Calculated properties

Crystal	Space group	Functional	Remark	Heat of formation [eV/atom]
AgCuGeS3	P1	PBEsol+D3(BJ)	doubtful: it includes the strain energy of another functional's geometry	-0.3
Ru3Hf3Ge2Si	P-62m	LDA	doubtful: it includes the strain energy of another functional's geometry	-0.9
W2Ba3O9	R-3c	WC	doubtful: it includes the strain energy of another functional's geometry	-2.9
SiGe3S4Se4	P1	r2SCAN+D3(BJ)	-	-0.4
FeKAs	P4/nmm	r2SCAN	doubtful: it includes the strain energy of another functional's geometry	-0.2
Co2Au10InSn3	Cm	PBEsol	-	0.0
ordered PbS0.6Te0.4	R-3m	r2SCAN	-	-0.6
CrV	Imma	r2SCAN	-	0.0
YSc2InN4	P2/m	r2SCAN+rVV10	-	-1.6
ordered InSbS1.5Te1.5	R3m	HSE06+D3(BJ)	-	-0.4
CaSr2	I4/mmm	HSE06	doubtful: it includes the strain energy of another functional's geometry	0.0
AlYLa2O6	P21/c	PBEsol	-	-3.5
IrCaB	C2/m	HSE06	doubtful: it includes the strain energy of another functional's geometry	-0.6
GaSr3Sb3	P21/c	HSE06	doubtful: it includes the strain energy of another functional's geometry	-1.0
AlAg5Co2	P4mm	BEEF-vdW	doubtful: it includes the strain energy of another functional's geometry	0.1
WVNbTaTe8	Cm	PET-OMat-S (machine-learned potential)	doubtful: it includes the strain energy of another functional's geometry	-0.3